First-principles data

dielectric-dependent PBE0 run on a-Si₀.₇Ho₀.₃O₁.₈₅/GaN interface (remark: a learned potential made the glass; 4f levels left out) finished: computed Eg,ins = 8.028 eV
r2SCAN+rVV10 with HSE06 band edges run on MgWO₄(010) on Sr₂Si(100) finished: VBM of MgWO₄ relative to Sr₂Si = -4.33 eV, CBM of MgWO₄ relative to Sr₂Si = -0.31 eV
r2SCAN with HSE06 band edges run on V/4H-SiC(0001̄) (remark: this method failed its lab check) finished: φBn = 1.36 eV, φBp = 1.77 eV
r²SCAN run on VIr/c-BN(110) finished: areal energy density of the interface = 4.07 J/m2
r2SCAN+rVV10 run on 6H SiC(0001)B/t-ZrO₂(101) stack finished: interfacial work of separation = 2.62 J/m2, minimum interfacial distance = 1.74 angstrom, potential step due to the interface dipole = 1.73 eV
r2SCAN+rVV10 run on Pb₂ZrTiO₆(110) [perovskite (100)]/NaCl(110) stack finished: interfacial work of separation = 0.76 J/m2, minimum interfacial distance = 2.33 angstrom, potential step due to the interface dipole = -0.25 eV
r2SCAN+rVV10 run on bilayer HfS₃ finished: normal traction–separation stiffness = 64.7 GPa/nm, interfacial shear stiffness = 19.6 GPa/nm, interlayer distance between facing atomic planes = 3.038 angstrom
r²SCAN run on CaAg on 4H-SiC(0001) finished: areal energy density of the interface = 1.52 J/m2